Calculated properties

compound, symmetry, case, functional, remark, result
ordered Ga₀.₇₅Al₀.₂₅P, #215, "Pt-on-Ga substitution (Pt(Ga)), alloy with ordered site occupancies", HSE06 hybrid DFT, "spin-orbit coupling matters here, and is left out; less sure for a partly filled d or f shell", trap level Et − Ev (0/+1) 0.53 eV; trap depth Ec − Et (0/+1) 1.76 eV; trap level Et − Ev (-1/0) 1.14 eV; trap depth Ec − Et (-1/0) 1.15 eV; trap level Et − Ev (-2/-1) 1.50 eV; trap depth Ec − Et (-2/-1) 0.79 eV
zinc blende ZnSe, -, "Se vacancy (V(Se)), overall spin moment 1 μB when the defect charge is +1, 0 μB when it is 0", HISS, one charge is never the lowest (negative U); this method missed its lab check, trap level Et − Ev (0/+1) 1.38 eV; trap depth Ec − Et (0/+1) 1.49 eV
Sb adatom on a freestanding 1T-phase ZrS₂ monolayer, -, -, rev-vdW-DF2, such values missed their lab check, trap level Et − Ev (+1/+2) 0.29 eV; trap depth Ec − Et (+1/+2) 0.85 eV; vacuum-referenced (+2/+1) charge transition level -6.31 eV; trap level Et − Ev (0/+1) 1.02 eV; trap depth Ec − Et (0/+1) 0.11 eV; vacuum-referenced (+1/0) charge transition level -5.57 eV
cubic Sc2O3, Ia-3, interstitial Ni, r2SCAN with HSE06 band edges, a lower state may be missing; less sure for a partly filled d or f shell; an unsure finite-size correction; the carriers may be the host's own; a charge may not be stable; the host's gap may be too narrow, trap level Et − Ev (+3/+4) 0.47 eV; trap depth Ec − Et (+3/+4) 5.23 eV
beta-Ga₂O₃, #12, "Li-on-Ga substitution next to a Sn-on-Ga substitution (Li(Ga)–Sn(Ga)), energetically preferred configuration in each charge state", DD-r2SCAN, its two charges lie on unlike sites or axes; not checked against measurements, trap level Et − Ev (0/+1) 1.74 eV; pressure coefficient of ε(+1/0) − EV -1 meV/GPa; pressure coefficient of EC − ε(+1/0) 46 meV/GPa
an adatom of Sn on free-standing monolayer 1T-PtSe2, -, -, HSE06 hybrid DFT, such values missed their lab check, trap level Et − Ev (0/+1) 0.62 eV; trap depth Ec − Et (0/+1) 1.36 eV; vacuum-referenced (+1/0) charge transition level -5.51 eV
ordered In₀.₂₅Al₀.₇₅P, #215, "Ni-on-Al substitution (Ni(Al)), alloy with ordered site occupancies", r2SCAN with HSE06 band edges, less sure for a partly filled d or f shell; the host's gap may be too narrow; this method missed its lab check, trap level Et − Ev (-1/0) 1.00 eV; trap depth Ec − Et (-1/0) 1.41 eV; trap level Et − Ev (-2/-1) 2.07 eV; trap depth Ec − Et (-2/-1) 0.33 eV
Al7BN8, Cm, "C on Al's site, an ordered alloy, on the 4b site with 4 N neighbours at a mean 1.90 Å", DD-RSH-CAM, this method missed its lab check, trap level Et − Ev (-3/-1) 4.81 eV; trap depth Ec − Et (-3/-1) 1.09 eV
LiNbO3-type LiTaO₃, -, Fe-on-Ta substitution (Fe(Ta)), r2SCAN with HSE06 band edges, less sure for a partly filled d or f shell; an unsure finite-size correction; the carriers may be the host's own; a charge may not be stable; the host's gap is unsure; this method missed its lab check, trap level Et − Ev (+4/+5) 0.40 eV; trap depth Ec − Et (+4/+5) 5.04 eV
hexagonal GaN, -, "Mn-on-Ga substitution next to a S-on-N substitution (Mn(Ga)–S(N)), energetically preferred configuration in each charge state", HSE06 hybrid DFT, the pair may not be bound; not checked against measurements, trap level Et − Ev (+1/+2) 0.33 eV; pressure coefficient of ε(+2/+1) − EV 7 meV/GPa; pressure coefficient of EC − ε(+2/+1) 31 meV/GPa
an adatom of Fe on free-standing monolayer 2H-MoTe2, -, -, dielectric-dependent range-separated hybrid r2SCAN, the same atoms are lower as another defect; such values missed their lab check, trap level Et − Ev (0/+1) 1.02 eV; trap depth Ec − Et (0/+1) 0.88 eV; vacuum-referenced (+1/0) charge transition level -4.37 eV
rhombohedral Bi₂Se₃, #166, "P-on-Se substitution (P(Se)), Wyckoff position 6c, coordinated by 3 Bi at an average distance of 2.85 Å", HSE06 hybrid DFT, "spin-orbit coupling matters here, and is left out; a charge may not be stable; an unsure finite-size correction; this method missed its lab check", trap level Et − Ev (-1/+5) 0.30 eV; trap depth Ec − Et (-1/+5) 0.54 eV